Q: What does r²SCAN+rVV10 give for the etch step CCl4(g) → CCl3 (on 1 Ru) + Cl (on 1 Ru), where the CCl3 is held only through its Cl, with no bond from its C to the surface (CCl4 breaking its C-Cl bond) on bare (110) facet of RuAl (1.00 nm² cell) (remark: a far lower form of the product probably exists; its electronic state is in doubt; r2SCAN+rVV10's magnetism here may be an artefact; the product is barely a minimum)?
A: The zero-point vibrational energy correction to the reaction energy, separated reactants to product is -0.02 eV.

Task: estimate the B3LYP-D4/C-PCM result for the aqueous cleavage of the Hf-O bond of Hf(OH)3-OY(OH)2(H2O) (a cluster model of doped or mixed HfO2) by water (3 further explicit waters, in pure water, hydrolysis) (remark: this method missed its lab check; the metal has fewer neighbors than in many solids, so may react far more easily than its film; the metal may hold too few waters; ωB97M-V's barriers on metals are below measured ones; forms with a further bridge, which can be much lower, were left out).
Answer: ΔG at 25 °C from the lower to the upper of the two points defining the ωB97M-V barrier 53.1 kJ mol⁻¹

Task: estimate the PBEsol on r²SCAN+rVV10 geometries result for a substrate-free ultrathin film of anatase-type TiO2 (parent space group I41/amd, (001) orientation, 3 cation layers) (bare) (remark: not checked against measurements; these methods wrongly put other TiO2 phases below rutile).
Answer: energy difference ΔE relative to the bulk tetragonal rutile (P42/mnm) phase 586.6 meV per cation and total energy of the uncleaved crystal relative to that of bulk rutile (space group P42/mnm) -63.4 meV per cation

Q: What does rev-vdW-DF2 give for an ordered monolayer of the alcohol C18H38O (R-OH → RO* + H*, R = octadecyl, H* on a surface anion) on WO3(001) (monoclinic, clean surface) (1.84 molecules per nm², 1 per cell) (remark: this kind of calculation missed its lab check; such changes were mostly too negative; protons moved, so the layer isn't quite the equation's product)?
A: The ΔΦ (vacuum level shift, no band bending) is -1.19 eV.

Task: estimate the optB88-vdW//rev-vdW-DF2 result for Ni(tmeda)Cl2 adsorbed on Ni/Si-terminated NiSi(111) precovered with 2.6 H per nm² (1.54 nm² cell, tmeda: tetramethylethylenediamine) (remark: the same calculation in rev-vdW-DF2 missed its lab check on clean surfaces; an adsorbed state may be short-lived; it may split as it lands; it binds differently on the clean surface).
Answer: E_ads − E_ads(clean surface), positive if weaker 0.38 eV

Task: estimate the transition-state theory on r²SCAN+rVV10 result for H2 adsorbed on methylated amorphous SiO2 (a model of SiOCH), with 2.8 Si-CH3 and 1.4 OH per nm², carrying the product of O-H* + Ru(cymene)(chd) → O-Ru(cymene)(chd·H)* (1.45 nm² cell, gas at 10 Pa) (remark: not checked against measurements; one patch of a glass that a learned potential made; the slab may have a lower form).
Answer: log10(equilibrium coverage) of the molecularly adsorbed species at 250 °C, as a fraction of sites and with reactions neglected -7.8

Q: What does RPBE//rev-vdW-DF2 give for the reaction CH3CH(CH3)CH2CH(CH3)CH3* → CH3CH(CH3)CH2C(CH3)CH3* + H* on Ru(10-15)?
A: The transition-state energy relative to the gas-phase reactant is 1.15 eV.

Task: estimate the optB88-vdW//rev-vdW-DF2 result for SiH3N(CH3)2_ads → SiH2N(CH3)2_ads + H_ads on silicon-terminated tetragonal WSi2(112) (remark: not checked against measurements).
Answer: reaction energy relative to isolated adsorbed species, without coadsorbate interactions -1.00 eV

Q: What does HSE06 on r²SCAN+rVV10 geometries give for 4-layer MoSe2 with mixed 3R/2H stacking (AbA BcB CbC AcA) (sites lettered from the bottom, anions in capitals) (remark: not checked against measurements)?
A: The layer 1 character of the conduction-band minimum (bottom layer = 1) is 16 %, the layer 2 character of the conduction-band minimum (bottom layer = 1) is 34 %, the layer 3 character of the conduction-band minimum (bottom layer = 1) is 34 % and the layer 4 character of the conduction-band minimum (bottom layer = 1) is 16 %.

Task: estimate the HSE06-D3(BJ)//r²SCAN+rVV10 result for the reaction Si-H* + Ru(EtCp)(dmpd) → Si-Ru(EtCp)* + Hdmpd (ligand exchange on a hydrogen-ended surface; dmpd = 2,4-dimethylpentadienyl) on silicon (100)-(2×1) surface, dimer dangling bonds each saturated by one H (1.18 nm² cell) (remark: not checked against measurements).
Answer: binding energy before reaction (negative if bound) -0.74 eV, ΔE_rxn from the separated reactants to the separated products 0.78 eV, overall reaction energy at the best site found, separated reactants to separated products 0.68 eV, energy of the adsorbed products relative to the separated reactants, before desorption -0.82 eV and energy required to desorb the gaseous product 1.59 eV

Q: What does ωB97M-V//ωB97X-D3(BJ) give for gaseous Mg(NEt2)(OH) (name: (diethylamido)(hydroxo)magnesium)?
A: The N 2p character of the orbital vacated on vertical ionization is 76 %, the H 1s character of the orbital vacated on vertical ionization is 19 % and the RMS radius of the orbital vacated by vertical ionization is 1.5 angstrom.

Q: What does ωB97M-V//ωB97X-D3(BJ) give for Sn(OH)2⁺ formation from gas-phase SnH(OH)2 (e⁻ + SnH(OH)2 → Sn(OH)2⁺ + H + 2e⁻) (remark: not checked against measurements)?
A: The thermochemical reaction threshold ΔE(0 K) is 10.38 eV.

Task: estimate the B2GP-PLYP-D3(BJ)//ωB97X-D3(BJ) result for F⁻ production by DEA to gas-phase OsO2F2 with OsO2F as the neutral fragment (remark: not checked against measurements).
Answer: thermochemical reaction threshold ΔE(0 K) 0.03 eV

Q: What does PBEsol on rescaled r²SCAN geometries give for O trapped at a vacancy of Al in Al3Sc (Pm-3m) (remark: not checked against measurements)?
A: The log10 of the vacancy concentration per host atom required to trap 50% of the O at 100 °C is -7.1, the log10 of the vacancy concentration per host atom required to trap 50% of the O at 400 °C is -4.2 and the log10 of the vacancy concentration per host atom required to trap 50% of the O at 800 °C is -2.9.

Q: What does DD-PBE0 on HSE06 geometries give for the point defect P_O in β-gallium oxide (C2/m, No. 12) (charge +2, spin 1/2, on the O site with 3 Ga at a mean 1.91 Å, about C1 symmetry, nucleus: Ga with 3 O at 1.80 to 1.85 Å and 1 P at 2.24 Å, 2.24 Å from the atom with the most spin) (remark: this charge is never the stable one; the isotropic part lacks core polarization)?
A: The isotropic hf interaction constant a of ⁶⁹Ga is -39.2 MHz and the axial hyperfine coupling constant b of ⁶⁹Ga (with A∥ = a + 2b) is 3.03 MHz.

Task: estimate the PBE0-D3(BJ)//ωB97X-D3(BJ) result for the gas-phase ion-pair formation e⁻ + Al(allyl)Me2 → AlMe2⁺ + allyl⁻ + e⁻ (remark: not checked against measurements).
Answer: thermochemical reaction threshold ΔE(0 K) 8.59 eV